{"formula": "Pca2₁ HfO2 with 3.12% Sr on cation sites, compensated by vacancies on 1.56% of O sites", "case": "ε = -1% (biaxial), (001) film, Hf31SrO63 SQS supercell, uniform P reversal, spacer and polar layers trading places", "xc": "r2SCAN", "remark": "not checked against measurements", "ferroelectric switching energy barrier [meV per formula unit]": 82.6, "total energy change on polarization reversal with the dopant configuration frozen [meV per formula unit]": 24.0, "c-axis spontaneous polarization, half the polarization change on switching [μC/cm²]": 50.9}
{"formula": "HfZrO4", "sg": "P-1", "case": "As on O's site, an ordered alloy, on the 2i site with 1 Hf + 2 Zr + 1 O neighbours at a mean 2.20 Å", "xc": "DD-RSH-CAM", "remark": "a further charge may be stable; this method missed its lab check", "most positive stable charge [e]": 5, "lowest value of q among the stable charge states [e]": -1}
{"formula": "amorphous Al2O3 with 7.2×10¹⁴ OH/cm²", "case": "reaction [C4H4N]* + MoCl5 → Cl* + [C4H4N]MoCl4 at a full inhibitor layer of pyrrole (bound by pyrrole + OH* → C4H4N* + H2O; 2.7 per nm²), less one molecule per cell,, 1.11 nm² slab cell, gas phase at 10 Pa", "xc": "transition-state theory on rev-vdW-DF2//r2SCAN+rVV10", "remark": "not checked against measurements; from a constrained structure, not a true saddle; one patch of a glass that a learned potential made; the slab has a lower form; with estimated vibrations", "activation energy for reaction out of the adsorbed state from the Arrhenius equation at 400 °C [eV]": 0.69, "decadic logarithm of the rate coefficient in s⁻¹ for reaction out of the adsorbed state at 400 °C": 8.1, "log10 of the reaction probability per impingement at T = 400 °C": 0.0}
{"formula": "MoOCl4(a) → MoOCl3(a) + Cl(a) on the Mo(110) surface with a preadsorbed silicon density of 10.7 atoms/nm²", "case": "slab area 1.12 × 10⁻¹⁴ cm² per cell", "xc": "rev-vdW-DF2", "remark": "this method missed its lab check on clean surfaces' barriers; the clean surface's value is doubtful", "TS energy shift, covered minus clean surface, gas-referenced [eV]": 3.79}
{"formula": "gaseous SnH3(vinyl)", "case": "name: trihydrido(vinyl)tin", "xc": "ωB97M-V without VV10//ωB97X-D3(BJ)", "molecular dipole moment [D]": 0.58}
{"formula": "a-SiO2/(-201) β-Ga2O3 heterostructure", "case": "O atom (bonded to 1 Si at 1.60 Å and 1 Ga at 1.82 Å with an angle of 142°; 1.5 Å into the amorphous SiO2 from the interface) in a stack", "xc": "r2SCAN ΔSCF on HSE06 geometries", "remark": "atoms' shifts narrowly missed their lab check; one small model of the interface; includes this model's interface dipole", "ΔE_B(O 1s) relative to the average inside β-Ga2O3 [eV]": -0.04}
{"formula": "amorphous In-Ga oxide (In:Ga = 1:2)", "case": "Ga atom (bonded to 4 O; 2.77 Å from the defect) at interstitial H (charge -1; as H on metal; nearest metals Ga at 1.5 Å, Ga at 2.1 Å, In at 2.8 Å, Ga at 2.8 Å and In at 2.9 Å)", "xc": "r2SCAN", "remark": "such values missed their lab check; a learned potential made the glass; usually not the lowest form at this charge", "C_Q (e²qQ/h) of ⁷¹Ga [MHz]": -20.6, "electric field gradient asymmetry parameter": 0.72}
{"formula": "monoclinic HfO2", "sg": "No. 14", "case": "substitutional N impurity at the O site, at the O site with 4 Hf neighbors (average distance 2.20 Å), spin moment 1 μB in the 0 charge state and 0 μB in the -1 charge state, with the 0 charge state in a metastable structure", "xc": "HSE06 + one-dimensional multiphonon theory", "remark": "one charge is never the lowest (negative U); the host also self-traps holes; from an extrapolated curve; other routes probably dominate; depends on where the coupling is taken; such values missed their lab check badly, and real capture can be far faster", "direct nonradiative multiphonon hole capture cross section at T = 300 K, initial charge state -1 [cm²]": 1.8e-15, "direct nonradiative multiphonon hole capture cross section at T = 150 K, initial charge state -1 [cm²]": 3e-15, "direct nonradiative multiphonon hole capture cross section at T = 450 K, initial charge state -1 [cm²]": 1.4e-15, "C_p (300 K, direct multiphonon capture, defect charge q = -1 before capture) [cm³/s]": 1.2e-08, "local Arrhenius activation energy of the cross-section for capturing a hole at charge -1, near 300 K [eV]": -0.02}